DFT results

In₃Y₄Fe₂ (space group #10) by LDA -> DOS near EF (about ±0.2 eV) 0.854 states/eV per atom, near-EF spin polarization -21.58 %, maximum atom-resolved spin moment 1.617 μB
TiSi (titanium monosilicide) (space group #65), [001] axis strained uniaxially by +0.5% by WC -> DOS near EF (about ±0.2 eV) 0.548 states/eV per atom, mean magnitude of the group velocity on the Fermi surface 4.277 10⁵ m/s
ordered Sc₂BiSe₀.₅S₀.₅ (space group #119) by OFR2 -> DOS near EF (about ±0.2 eV) 0.534 states/eV per atom
Ta3Cr5 (space group P4/mmm), on the lattice of V3Cr5 by BEEF-vdW -> DOS near EF (about ±0.2 eV) 0.561 states/eV per atom
PtNi3Ge2 (space group P4mm) by r2SCAN -> DOS near EF (about ±0.2 eV) 0.224 states/eV per atom
AgSnBi₂Te₄ (space group #10) by HSE06 -> DOS near EF (about ±0.2 eV) 0.494 states/eV per atom
Sr₂PtHg (space group #160) by r2SCAN+SOC -> DOS near EF (about ±0.2 eV) 0.568 states/eV per atom
Pt₅Zn₃ (space group #166), fixed Pt₅Au₃ cell by PBEsol (remark: doubtful) -> DOS near EF (about ±0.2 eV) 0.452 states/eV per atom